Computed values

- Nb2ZrHfN4 in P2/m, #10, (001)-plane biaxial strain: +1.6%, cell clamped out of plane: PBEsol mean nearest-neighbour distance 2.238 Å, distance from hafnium to the closest atom in its first coordination shell 2.228 Å, longest center-to-vertex distance in the Hf coordination polyhedron 2.229 Å
- SnSi4 in Cm, -0.5% biaxial strain in the (010) plane: PBE average volume per atom 22.9 Å³ per atom
- TaMoCSn in Pmm2, #25: PBE formation energy from the elements 0.86 eV per atom
- Zn2AsBr in R3m, #160: PET-OMat-S (machine-learned potential) (remark: doubtful: it relaxed to a cell whose proportions differ from the given one's by over 8%) single-crystal elastic constant C44 13.28 GPa, Voigt-Reuss-Hill Poisson ratio ν_VRH 0.250, longitudinal sound speed in the polycrystalline material 3.473 km s⁻¹, polycrystalline shear wave velocity 2.006 km s⁻¹, θD from elastic constants 216.8 K